DFT results

DFT-PBEsol gives triclinic SiGe5O12 (P1) a computed energy gap of 3.57 eV. GW (G₀W₀@r²SCAN) gives rhombohedral Ca2NBr (R3m) a computed energy gap of 3.68 eV.